{"compound": "rutile (titanium dioxide)", "system": "Os at the Ti position (OsTi), spin magnetic moments of 1 and 0 μB in charge states -1 and -2, respectively", "method": "DD-r2SCAN", "remark": "the spin is unsure; depends on the cell's size", "(−/2−) charge transition level above the VBM [eV]": 3.07, "(−/2−) charge transition level below the CBM [eV]": 0.41}
{"compound": "Zn4SeS3", "space_group": "P-43m", "system": "B on Se's site, an ordered alloy", "method": "DD-RSH-CAM", "(3+/+) charge transition level above the VBM [eV]": 1.48, "(3+/+) charge transition level below the CBM [eV]": 2.22, "(+/−) charge transition level above the VBM [eV]": 1.64, "(+/−) charge transition level below the CBM [eV]": 2.07, "(−/2−) charge transition level above the VBM [eV]": 2.95, "(−/2−) charge transition level below the CBM [eV]": 0.75}
{"compound": "wurtzite GaN", "space_group": "P63mc", "system": "Be on Ga's site next to Mg on Ga's site, net spin 1 μB at charge +1 and 0 μB at charge 0", "method": "DFT-HSE06", "remark": "one charge is never the lowest (negative U); the spin is unsure", "(+/0) charge transition level above the VBM [eV]": 0.46, "donor ionization energy (+/0) [eV]": 2.75}
{"compound": "ferroelectric orthorhombic hafnium oxide", "system": "La at the Hf position (LaHf), total spin moment of 2 μB in the +1 charge state and 1 μB in the 0 charge state, with a metastable structure in the 0 charge state", "method": "DD-r2SCAN", "remark": "the same atoms are lower as another defect; the host itself traps this carrier about as well", "(+/0) charge transition level above the VBM [eV]": 1.03, "donor ionization energy (+/0) [eV]": 5.85}
{"compound": "CuAu-I ordered In0.5Ga0.5As", "space_group": "P-4m2", "system": "Ir at the Ga position (IrGa), alloy with ordered site occupancies, energetically preferred defect structure taken separately for each charge", "method": "DD-r2SCAN", "remark": "not checked against measurements", "(2+/+) charge transition level above the VBM [eV]": 0.14, "linear pressure coefficient of ε(+2/+1) − E_VBM [meV/GPa]": -18, "pressure coefficient of the energy separation from the (+2/+1) level up to the CBM [meV/GPa]": 118}
{"compound": "monoclinic ZrO2", "space_group": "P21/c", "system": "As on O's site, on the O site with 4 Zr neighbours at a mean 2.21 Å, net spin 0 μB at charge +3 and 1 μB at charge +2, in a metastable form at charge +2", "method": "DFT-r2SCAN", "remark": "it has rearranged away from the named sites; one charge is never the lowest (negative U); this method missed its lab check", "(3+/2+) charge transition level above the VBM [eV]": 3.62, "(3+/2+) charge transition level below the CBM [eV]": 0.53}
{"compound": "Zn2SnO4 (zinc orthostannate)", "space_group": "P4_122", "system": "interstitial P atom (P_i)", "method": "r2SCAN with HSE06 band edges", "remark": "a lower state may be missing; a charge may not be stable; an unsure finite-size correction; the host's gap may be too narrow", "(3+/+) charge transition level above the VBM [eV]": 3.01, "(3+/+) charge transition level below the CBM [eV]": 0.26}
{"compound": "4H-silicon carbide", "space_group": "P6_3mc", "system": "Ti at the Si position neighboring Cl at the C position (TiSi–ClC), global-minimum configuration found for each charge state", "method": "DFT-HSE06", "remark": "not checked against measurements", "(3+/2+) charge transition level above the VBM [eV]": 1.64, "linear pressure coefficient of ε(+3/+2) − E_VBM [meV/GPa]": 6, "pressure coefficient of the energy separation from the (+3/+2) level up to the CBM [meV/GPa]": -4}
{"compound": "tetragonal strontium titanate", "space_group": "I4/mcm", "system": "Cu at the Ti position (CuTi), spin magnetic moments of 1 and 0 μB in charge states +2 and +1, respectively", "method": "DD-r2SCAN", "remark": "depends on the cell's size; the host itself traps this carrier about as well; may include a distortion of the host itself", "(2+/+) charge transition level above the VBM [eV]": 0.65, "(2+/+) charge transition level below the CBM [eV]": 3.10}
{"compound": "CdI2-type hafnium disulfide", "system": "interstitial Ti atom (Ti_i)", "method": "r2SCAN+rVV10 with HSE06 band edges", "remark": "a lower state may be missing; less sure for a partly filled d or f shell", "(2+/+) charge transition level above the VBM [eV]": 1.47, "(2+/+) charge transition level below the CBM [eV]": 0.39}
{"compound": "ordered Ga0.5Al0.5Sb", "space_group": "P-4m2", "system": "Cr at the Ga position (CrGa), atomically ordered alloy", "method": "DD-RSH-CAM", "remark": "spin-orbit coupling matters here, and is left out; may be too deep; less sure for a partly filled d or f shell; this method missed its lab check", "acceptor ionization energy (0/−) [eV]": 0.25, "(0/−) charge transition level below the CBM [eV]": 0.91}
{"compound": "C", "space_group": "Fd-3m", "system": "Y on C's site, net spin 0 μB at charge +1 and 1 μB at charge 0", "method": "DFT-r2SCAN", "remark": "the spin is unsure; may be a broken-symmetry spin state; this method missed its lab check", "(+/0) charge transition level above the VBM [eV]": 0.72, "donor ionization energy (+/0) [eV]": 3.64}
{"compound": "rutile magnesium fluoride", "system": "P at the Mg position (PMg)", "method": "DD-RSH-CAM", "remark": "an unsure finite-size correction; a charge may not be stable; the host's gap may be too wide", "(4−/5−) charge transition level above the VBM [eV]": 13.03, "(4−/5−) charge transition level below the CBM [eV]": 1.18}
{"compound": "B-tantalum pentoxide", "system": "interstitial Cr atom (Cr_i)", "method": "DFT-HSE06", "remark": "a lower state may be missing; less sure for a partly filled d or f shell; a charge may not be stable; an unsure finite-size correction; the carriers may be the host's own; the host's gap is unsure; this method missed its lab check", "(6+/5+) charge transition level above the VBM [eV]": 0.03}
{"compound": "wurtzite AlN", "space_group": "P63mc", "system": "Hf on Al's site next to a vacancy of N, net spin 1 μB at charge +3 and 0 μB at charge +2", "method": "HISS", "remark": "the pair isn't bound at some charges; this method missed its lab check", "(3+/2+) charge transition level above the VBM [eV]": 0.96, "(3+/2+) charge transition level below the CBM [eV]": 5.66}
{"compound": "zinc-blende BP", "space_group": "F-43m", "system": "Nb on B's site", "method": "DFT-HSE06", "remark": "less sure for a partly filled d or f shell; a charge may not be stable", "(2+/+) charge transition level above the VBM [eV]": 0.41, "(2+/+) charge transition level below the CBM [eV]": 1.55, "(+/0) charge transition level above the VBM [eV]": 0.61, "donor ionization energy (+/0) [eV]": 1.35}
{"compound": "2H-molybdenum disulfide", "space_group": "P6_3/mmc", "system": "C at the S position (CS), spin magnetic moments of 0 and 1 μB in charge states 0 and -1, respectively", "method": "DFT-r2SCAN", "remark": "this method missed its lab check", "acceptor ionization energy (0/−) [eV]": 0.38, "(0/−) charge transition level below the CBM [eV]": 0.61}
{"compound": "zinc-blende CdTe", "space_group": "F-43m", "system": "Mo on Cd's site", "method": "DD-RSH-CAM", "remark": "spin-orbit coupling matters here, and is left out; less sure for a partly filled d or f shell", "(2+/+) charge transition level above the VBM [eV]": 0.41, "(2+/+) charge transition level below the CBM [eV]": 1.56, "(+/0) charge transition level above the VBM [eV]": 0.99, "donor ionization energy (+/0) [eV]": 0.97, "acceptor ionization energy (0/−) [eV]": 1.84, "(0/−) charge transition level below the CBM [eV]": 0.12}
{"compound": "YAG (Y3Al5O12)", "space_group": "Ia-3d", "system": "interstitial Ni", "method": "DFT-HSE06", "remark": "a lower state may be missing; less sure for a partly filled d or f shell; the host's gap may be too narrow; this method missed its lab check", "(3+/2+) charge transition level above the VBM [eV]": 0.43, "(3+/2+) charge transition level below the CBM [eV]": 5.85, "(2+/+) charge transition level above the VBM [eV]": 3.20, "(2+/+) charge transition level below the CBM [eV]": 3.08, "(+/0) charge transition level above the VBM [eV]": 4.46, "donor ionization energy (+/0) [eV]": 1.82}
{"compound": "an extra Rh atom in amorphous SiO2 of low density", "system": "mean over cells' lowest sites", "method": "DFT-r2SCAN", "remark": "not checked against measurements; the glass is a bond-switching model", "(2+/+) charge transition level above the VBM [eV]": 0.43, "(+/0) charge transition level above the VBM [eV]": 3.33, "acceptor ionization energy (0/−) [eV]": 4.70}
{"compound": "cubic Y2O3", "space_group": "Ia-3", "system": "Ge on Y's site next to Zr on Y's site, in its lowest form at each charge", "method": "DD-r2SCAN", "remark": "its two charges lie on unlike sites or axes; not checked against measurements", "acceptor ionization energy (0/−) [eV]": 5.48, "linear pressure coefficient of ε(0/-1) − E_VBM [meV/GPa]": 26, "pressure coefficient of the energy separation from the (0/-1) level up to the CBM [meV/GPa]": 3}
{"compound": "α-Al2O3", "space_group": "R-3c", "system": "La on Al's site next to a vacancy of O, in its lowest form at each charge", "method": "DFT-r2SCAN", "remark": "not checked against measurements", "(+/0) charge transition level above the VBM [eV]": 4.01, "linear pressure coefficient of ε(+1/0) − E_VBM [meV/GPa]": 2, "pressure coefficient of the energy separation from the (+1/0) level up to the CBM [meV/GPa]": 47}
{"compound": "one Y interstitial in carbon-doped oxide (SiCOH) with a methyl-to-Si ratio of 1/3", "system": "lowest-energy site per supercell, averaged over supercells", "method": "r2SCAN+rVV10 on r2SCAN geometries", "remark": "not checked against measurements; the glass is a bond-switching model", "(2+/+) charge transition level above the VBM [eV]": 1.81, "(+/0) charge transition level above the VBM [eV]": 4.59}
{"compound": "bixbyite indium oxide", "system": "interstitial N atom (N_i), spin magnetic moments of 0 and 1 μB in charge states +3 and +2, respectively", "method": "DFT-r2SCAN", "remark": "this method missed its lab check", "(3+/2+) charge transition level above the VBM [eV]": 0.25, "(3+/2+) charge transition level below the CBM [eV]": 1.42}
{"compound": "ordered In0.25Al0.75P", "space_group": "P-43m", "system": "Ni at the In position (NiIn), atomically ordered alloy", "method": "r2SCAN with HSE06 band edges", "remark": "less sure for a partly filled d or f shell; the host's gap may be too narrow; this method missed its lab check", "acceptor ionization energy (0/−) [eV]": 1.01, "(0/−) charge transition level below the CBM [eV]": 1.40}
{"compound": "alpha-quartz silica", "space_group": "P3_221", "system": "missing Si atom neighboring Zr at the Si position (VSi–ZrSi), spin magnetic moments of 1 and 0 μB in charge states +1 and 0, respectively", "method": "DFT-HSE06", "(+/0) charge transition level above the VBM [eV]": 1.08, "donor ionization energy (+/0) [eV]": 6.74}
{"compound": "substitutional W on the Se site in freestanding 2H-MoSe2 monolayer", "method": "rev-vdW-DF2", "remark": "such values missed their lab check", "(2+/+) charge transition level above the VBM [eV]": -0.31, "(2+/+) charge transition level below the CBM [eV]": 1.81, "defect level ε(+2/+1) with respect to the vacuum level [eV]": -5.85, "(+/0) charge transition level above the VBM [eV]": 0.39, "donor ionization energy (+/0) [eV]": 1.11, "defect level ε(+1/0) with respect to the vacuum level [eV]": -5.15}
{"compound": "interstitial H inside the layer in free-standing monolayer GaS", "method": "r2SCAN+rVV10+SOC", "remark": "one charge is never the lowest in HSE06 (negative U); such values missed their lab check", "(+/0) charge transition level above the VBM [eV]": 1.73, "donor ionization energy (+/0) [eV]": 1.07, "defect level ε(+1/0) with respect to the vacuum level [eV]": -4.76, "acceptor ionization energy (0/−) [eV]": 1.41, "(0/−) charge transition level below the CBM [eV]": 1.39, "defect level ε(0/-1) with respect to the vacuum level [eV]": -5.08}
{"compound": "cubic scandium oxide", "system": "missing Sc atom neighboring N at the O position (VSc–NO), global-minimum configuration found for each charge state", "method": "DFT-r2SCAN", "remark": "not checked against measurements", "(2+/+) charge transition level above the VBM [eV]": 1.47, "linear pressure coefficient of ε(+2/+1) − E_VBM [meV/GPa]": -21, "pressure coefficient of the energy separation from the (+2/+1) level up to the CBM [meV/GPa]": 29}
{"compound": "Al2SbAs", "space_group": "P-4m2", "system": "interstitial O, an ordered alloy", "method": "DFT-HSE06", "remark": "not converged with the cell's size; a lower state may be missing; spin-orbit coupling matters here, and is left out; a charge may not be stable; this method missed its lab check", "(+/0) charge transition level above the VBM [eV]": 0.18, "donor ionization energy (+/0) [eV]": 1.16, "acceptor ionization energy (0/−) [eV]": 0.34, "(0/−) charge transition level below the CBM [eV]": 1.00}
{"compound": "magnesium aluminate spinel", "space_group": "Fd-3m", "system": "interstitial Zn atom (Zn_i)", "method": "DD-RSH-CAM", "remark": "a lower state may be missing; the host's gap may be too wide; this method missed its lab check", "(2+/0) charge transition level above the VBM [eV]": 7.72, "(2+/0) charge transition level below the CBM [eV]": 1.52, "(0/2−) charge transition level above the VBM [eV]": 8.43, "(0/2−) charge transition level below the CBM [eV]": 0.81}
{"compound": "GaAl3P4", "space_group": "P-43m", "system": "Rh on Al's site, an ordered alloy", "method": "DD-RSH-CAM", "remark": "less sure for a partly filled d or f shell", "(+/0) charge transition level above the VBM [eV]": 0.83, "donor ionization energy (+/0) [eV]": 1.63, "acceptor ionization energy (0/−) [eV]": 1.20, "(0/−) charge transition level below the CBM [eV]": 1.26}